Computed values

An O atom (bonded to 2 In and 2 Ga; to 1 In, 2 Ga and 1 Zn without the defect; 2.03 Å from the defect) at an O vacancy (charge +2; the missing O was bonded to 3 In; nearest metals In at 2.2 Å, In at 2.3 Å, In at 2.4 Å, Zn at 2.8 Å and Ga at 3.4 Å) in InGaZnO₄ quenched into the amorphous state at 3 K ps⁻¹ was studied in r²SCAN (remark: such values missed their lab check; a learned potential made the glass; includes a lasting rearrangement of the glass), where its ¹⁷O quadrupole coupling C_Q (eQV_zz/h) equals 3.04 MHz and its asymmetry parameter of the nuclear quadrupole interaction equals 0.64.
Within HSE06 on r2SCAN geometries, an O atom (bonded to 1 In and 2 Ga at 1.82 to 2.27 Å) in amorphous In-Ga-O with In:Ga = 1:1 (undefected host, quenched structure no. 4) (remark: such values missed their lab check; a learned potential made the glass) is found to have a ¹⁷O quadrupole coupling C_Q (eQV_zz/h) of 5.42 MHz.
Within r²SCAN, an O atom (bonded to 1 Ga and 2 Zn; 2.90 Å from the defect) at interstitial H (charge -1; as H on metal; nearest metals In at 2.0 Å, In at 2.1 Å, In at 2.3 Å, Zn at 2.8 Å and Ga at 3.4 Å) in amorphous multicomponent oxide with In, Ga and Zn cations in a mole ratio of 5:1:3 (remark: such values missed their lab check; a learned potential made the glass; usually not the lowest form at this charge) is found to have a ¹⁷O quadrupole coupling C_Q (eQV_zz/h) of 4.77 MHz and an asymmetry parameter of the nuclear quadrupole interaction of 0.55.
Within HSE06 on r2SCAN geometries, an O atom (neighbours In at 2.12 Å (which has 6 O), In at 2.14 Å (6 O), In at 2.18 Å (5 O), In at 2.28 Å (4 O); 3.66 Å from the defect) at an O vacancy (charge 0; the missing O was bonded to 3 In; nearest metals In at 1.7 Å, In at 2.0 Å, In at 2.6 Å, Zn at 3.3 Å and In at 3.6 Å) in amorphous multicomponent oxide with In, Ga and Zn cations in a mole ratio of 3:1:1 (remark: such values missed their lab check; a learned potential made the glass) is found to have a ¹⁷O quadrupole coupling C_Q (eQV_zz/h) of -1.19 MHz and an asymmetry parameter of the nuclear quadrupole interaction of 0.53.
An O atom (bonded to 2 In and 1 Zn; to 3 In and 1 Zn without the defect; 2.07 Å from the defect) at interstitial H (charge -1; as a hydroxyl; nearest metals In at 2.4 Å, In at 2.6 Å, Zn at 2.6 Å, In at 2.6 Å and In at 3.3 Å) in amorphous multicomponent oxide with In, Ga and Zn cations in a mole ratio of 2:1:1 was studied in HSE06 on r2SCAN geometries (remark: such values missed their lab check; a learned potential made the glass; it may ionize in a larger cell; metals trap two of the electrons, and in HSE06 such forms are almost never as stable as charge +1), where its ¹⁷O quadrupole coupling C_Q (eQV_zz/h) equals 2.75 MHz.
An O atom (bonded to 2 In and 1 Zn; 2.98 Å from the defect) at interstitial H (charge -1; as a hydroxyl; nearest metals In at 2.3 Å, Zn at 2.5 Å, In at 2.6 Å, Zn at 2.8 Å and In at 2.9 Å) in amorphous multicomponent oxide with In, Ga and Zn cations in a mole ratio of 4:2:3 was studied in HSE06 on r2SCAN geometries (remark: such values missed their lab check; a learned potential made the glass; metals trap two of the electrons, and in HSE06 such forms are almost never as stable as charge +1; includes a lasting rearrangement of the glass), where its ¹⁷O quadrupole coupling C_Q (eQV_zz/h) equals 5.80 MHz.
An O atom (bonded to 1 In and 2 Ga; 2.92 Å from the defect) at an O vacancy (charge 0; the missing O was bonded to 1 Ga and 2 Zn; nearest metals Ga at 1.5 Å, Zn at 1.6 Å, Zn at 2.0 Å, Zn at 3.5 Å and Zn at 3.6 Å) in amorphous In-Ga-Zn oxide (In:Ga:Zn = 1:1:2) was studied in LAK on r2SCAN geometries (remark: such values missed their lab check; a learned potential made the glass), where its ¹⁷O quadrupole coupling C_Q (eQV_zz/h) equals 5.70 MHz.
Within LAK on r2SCAN geometries, an O atom (bonded to 2 In and 2 Zn; to 2 In and 1 Zn without the defect; 3.66 Å from the defect) at an O vacancy holding one H (charge +1; as H on metal; the missing O was bonded to 2 In and 2 Zn; nearest metals Zn at 1.8 Å, In at 2.1 Å, In at 2.5 Å, Zn at 2.6 Å and In at 3.1 Å) in amorphous multicomponent oxide with In, Ga and Zn cations in a mole ratio of 3:1:2 (remark: such values missed their lab check; a learned potential made the glass) is found to have a ¹⁷O quadrupole coupling C_Q (eQV_zz/h) of -2.88 MHz.